Calculated properties

the gas-phase dissociative ionization e⁻ + AsOF2 → AsF2 + O⁺ + 2 e⁻ by PBE0-D3(BJ)//ωB97X-D3(BJ) (remark: not checked against measurements) -> thermochemical threshold at 0 K 17.19 eV
the gas-phase dissociative electron attachment e⁻ + PtOF2 → PtOF + F⁻ by CCSD(T)//ωB97X-D3(BJ) (remark: not checked against measurements; a ground state's spin is unsure) -> thermochemical threshold at 0 K -0.68 eV